crystal & space group & theory & result \\
\hline
orthorhombic Sn$_2$Mn$_3$ & #62 & DFT-r2SCAN & partial DOS of Mn 3d states at E$_F$ per eV and Mn atom 0.69; partial DOS of Sn 5s states at E$_F$ per eV and Sn atom 0.044; partial DOS of Sn 5p states at E$_F$ per eV and Sn atom 0.24 \\
orthorhombic IrSc$_4$Te & #62 & DFT-r2SCAN & partial DOS of Sc 3d states at E$_F$ per eV and Sc atom 0.85; partial DOS of Ir 5d states at E$_F$ per eV and Ir atom 0.18; partial DOS of Te 5s states at E$_F$ per eV and Te atom 0.006; partial DOS of Te 5p states at E$_F$ per eV and Te atom 0.037 \\
hexagonal TiZrCS & #187 & DFT-r2SCAN & partial DOS of Zr 4d states at E$_F$ per eV and Zr atom 0.28; partial DOS of Ti 3d states at E$_F$ per eV and Ti atom 0.50; partial DOS of C 2p states at E$_F$ per eV and C atom 0.027; partial DOS of S 3p states at E$_F$ per eV and S atom 0.030 \\
cubic Zn$_2$RhTi & #216 & DFT-r2SCAN & partial DOS of Ti 3d states at E$_F$ per eV and Ti atom 1.89; partial DOS of Rh 4d states at E$_F$ per eV and Rh atom 0.40; partial DOS of Zn 3d states at E$_F$ per eV and Zn atom 0.024 \\
tetragonal Ti$_3$Si & #86 & DFT-r2SCAN & partial DOS of Ti 3d states at E$_F$ per eV and Ti atom 0.82; partial DOS of Si 3p states at E$_F$ per eV and Si atom 0.072 \\
orthorhombic GaAuCa & #44 & DFT-r2SCAN & partial DOS of Ca 3d states at E$_F$ per eV and Ca atom 0.37; partial DOS of Au 5d states at E$_F$ per eV and Au atom 0.087; partial DOS of Ga 4s states at E$_F$ per eV and Ga atom 0.045; partial DOS of Ga 4p states at E$_F$ per eV and Ga atom 0.74 \\
tetragonal Zn$_4$Mg$_3$Sc & #139 & DFT-r2SCAN & partial DOS of Sc 3d states at E$_F$ per eV and Sc atom 1.02; partial DOS of Zn 3d states at E$_F$ per eV and Zn atom 0.006 \\
tetragonal Rh$_3$NiSc$_4$ & #123 & DFT-r2SCAN & partial DOS of Sc 3d states at E$_F$ per eV and Sc atom 0.33; partial DOS of Ni 3d states at E$_F$ per eV and Ni atom 0.63; partial DOS of Rh 4d states at E$_F$ per eV and Rh atom 0.31 \\
CaLa8Co4 & C2/m & DFT-r2SCAN & partial DOS of Ca 3d states at E$_F$ per eV and Ca atom 0.69; partial DOS of La 5d states at E$_F$ per eV and La atom 0.75; partial DOS of La 4f states at E$_F$ per eV and La atom 0.063; partial DOS of Co 3d states at E$_F$ per eV and Co atom 0.22 \\
YMoFe & R-3m & DFT-r2SCAN & partial DOS of Y 4d states at E$_F$ per eV and Y atom 0.73; partial DOS of Mo 4d states at E$_F$ per eV and Mo atom 0.85; partial DOS of Fe 3d states at E$_F$ per eV and Fe atom 0.62 \\
hexagonal Mg$_3$Ca$_4$ & #191 & DFT-r2SCAN & partial DOS of Ca 3d states at E$_F$ per eV and Ca atom 0.77 \\
tetragonal PtPdNa$_4$H$_4$ & #123 & DFT-r2SCAN & partial DOS of Pd 4d states at E$_F$ per eV and Pd atom 0.067; partial DOS of Pt 5d states at E$_F$ per eV and Pt atom 0.083; partial DOS of H 1s states at E$_F$ per eV and H atom 0.014 \\